* tetragonal Nb3Ag2 (I4/mmm), (110) facet, slab thickness = 7.1 Å: HSE06 (remark: doubtful: it includes the strain energy of another functional's geometry) γ_surf 1.79 J m⁻²
* rhombohedral CsPbAs (R3m), (010) facet, slab thickness = 15.3 Å: SG4 (remark: doubtful: it includes the strain energy of another functional's geometry) γ_surf 0.33 J m⁻²
* tetragonal TaCu5 (P4/mmm), (110) facet, slab thickness = 5.7 Å: r²SCAN γ_surf 1.95 J m⁻²
* Ti5Ir6Zn (Immm), (001) surface, 6.2 Å film: optPBE-vdW (remark: doubtful: it includes the strain energy of another functional's geometry) γ_surf 2.41 J m⁻²
* tetragonal Ti2FePtSb2 (I-42d), (110) facet, slab thickness = 6.4 Å: r2SCAN+rVV10 γ_surf 1.95 J m⁻²
* orthorhombic zinc tin nitride (Pna21), (010) facet, slab thickness = 10.1 Å: GGA-PBEsol γ_surf 1.56 J m⁻²
* tetragonal Ta5Mn4Fe (P4/mmm), (101) facet, slab thickness = 8.9 Å: PET-OMat-S (machine-learned potential) γ_surf 3.07 J m⁻²
* tetragonal Fe4Pt4Ni (I4/mmm), (100) facet, slab thickness = 12.1 Å: MACE-MPA-0 (machine-learned potential) γ_surf 2.19 J m⁻²
* cubic lead diselenide (Pa-3), (110) facet, slab thickness = 10.1 Å: HSE06 (remark: doubtful: it includes the strain energy of another functional's geometry) γ_surf 0.29 J m⁻²
* tetragonal Ti4CrGa3 (I4/mmm), (100) facet, slab thickness = 4.3 Å: r²SCAN γ_surf 1.81 J m⁻²
* rhombohedral Ni3Sn4 (R-3m), (10-11) facet, slab thickness = 10.5 Å: LDA (remark: doubtful: it includes the strain energy of another functional's geometry) γ_surf 1.17 J m⁻²
* orthorhombic Ca2PtAu (Amm2), (010) facet, slab thickness = 7.8 Å: LDA (remark: doubtful: it includes the strain energy of another functional's geometry) γ_surf 1.02 J m⁻²
* orthorhombic Au2Al (Pnma), (001) facet, slab thickness = 8.9 Å: MS-B86bl (remark: doubtful: it includes the strain energy of another functional's geometry) γ_surf 1.21 J m⁻²
* orthorhombic Ba2SrS3 (Immm), (100) facet, slab thickness = 11.0 Å: HSEsol+SOC (remark: doubtful: it includes the strain energy of another functional's geometry) γ_surf 0.80 J m⁻²
* Nb2Rh (I4/mcm), (101) surface, 8.0 Å film: GGA-PBEsol γ_surf 2.65 J m⁻²
* trigonal MgPd3Cu2 (P-3m1), (10-10) facet, slab thickness = 11.1 Å: r²SCAN γ_surf 1.72 J m⁻²